neutral complex [VF(OH)2(H2O)3] in water, octahedral, spin multiplicity 3 by ωB97M-V/SMD//B3LYP-D4 with no outer waters → HOMO energy -8.690 eV, LUMO energy (may be a diffuse state) 0.594 eV, continuum solvation energy -163.1 kJ/mol, dipole moment 7.48 D
WF4(OH)2²⁻ (aq), octahedral, spin multiplicity 3 by ωB97M-V/SMD//B3LYP-D4 with no outer waters → HOMO energy -6.534 eV, LUMO energy (may be a diffuse state) 1.013 eV, continuum solvation energy -871.1 kJ/mol, dipole moment (about the center of mass) 4.88 D
Mn(C2HO4)(H2O)4⁺ (aq), octahedral, sextet, ligand bound by 2 carboxyl O, protonated at carboxyl O; ligand, in any protonation state: oxalate by ωB97M-V/SMD//B3LYP-D4 with no outer waters → HOMO energy -9.658 eV, LUMO energy (may be a diffuse state) 0.413 eV, continuum solvation energy -390.8 kJ/mol, dipole moment (about the center of mass) 18.80 D
aqueous [Hg(NH2OH)2(H2O)3]²⁺, distorted square pyramidal, singlet, ligand bound by 2 amine N, protonated at O on N ×2; ligand, in any protonation state: hydroxylamine by ωB97M-V/SMD//B3LYP-D4 with no outer waters → HOMO energy -11.094 eV, LUMO energy (may be a diffuse state) -0.043 eV, continuum solvation energy -897.7 kJ/mol, dipole moment (about the center of mass) 2.05 D